Simulation summary

SevenNet-l3i5+D3(BJ) (machine-learned potential) predicts that a neutral Li interstitial in SiC in I-4m2 (under +1% of biaxial strain in the (001) plane, 32-atom cell, Si-rich) has a defect formation energy of 1.03 eV.

DFT (PBEsol) gives the neutral $\mathrm{H_{i}}$ defect in W$_{3}$MoSi$_{8}$ (tungsten molybdenum silicide) in C2/m, No. 12 (36-atom supercell, elemental reference states) (remark: doubtful: it includes the strain energy of another functional's geometry) a defect formation energy of 1.16 eV.